First-principles data

Task: estimate the SevenNet-0 (machine-learned potential) result for Mg4SnSeS2Te2 (Pm).
Answer: mixing energy relative to Mg4SnS3Te2 and Mg4SnSe3Te2 in the R3m structure -0.760 meV atom⁻¹

Task: estimate the HSE result for Mg4SnSe2STe2 (Pm) (remark: doubtful: it includes the strain energy of another functional's geometry).
Answer: mixing energy relative to Mg4SnS3Te2 and Mg4SnSe3Te2 in the R3m structure 4.118 meV atom⁻¹